First-principles data

pristine (0001) facet of α-phase Al2O3, surface Al atom (bonded to 3 O, and to O of the adsorbate; 0.4 Å above the adsorbate-free surface's top heavy atom) beside reacted hexafluoroacetylacetone (enol) (split into C5HF6O2 (on Al) and H (on O)), coverage 0.73 × 10¹⁴ cm⁻² by r2SCAN ΔSCF on r2SCAN+rVV10 geometries (remark: its lab check passed, but had no case like this; other products may be lower) => Al 2p3/2 core-level shift with respect to the substrate line 0.75 eV, ΔBE_initial(Al 2p3/2) vs. substrate peak 0.36 eV, final-state (screening) contribution to the Al 2p3/2 binding energy shift from the substrate line 0.39 eV
bare NiAl(110) surface, surface Al atom (bonded to 6 Ni and 2 Al, and to C and Al of the adsorbate; 0.3 Å above the adsorbate-free surface's top heavy atom) beside intact adsorbed AlEt3, coverage 1.08 × 10¹⁴ cm⁻² by r2SCAN ΔSCF on r2SCAN+rVV10 geometries (remark: its lab check passed, but had no case like this) => Al 2p3/2 core-level shift with respect to the substrate line 0.19 eV, ΔBE_initial(Al 2p3/2) vs. substrate peak 0.27 eV, final-state (screening) contribution to the Al 2p3/2 binding energy shift from the substrate line -0.08 eV
bare RuAl(110) surface, surface Al atom (bonded to 6 Ru and 2 Al, and to O of the adsorbate; level with the adsorbate-free surface's top heavy atom; one of 2 alike) beside reacted RuO4 (split into O2Ru (on Al and Ru) and 2 × O (on Al and Ru)), coverage 1.00 × 10¹⁴ cm⁻² by PBEsol ΔSCF on r2SCAN+rVV10 geometries (remark: its lab check passed, but had no case like this; other products may be lower) => Al 2p3/2 core-level shift with respect to the substrate line 0.36 eV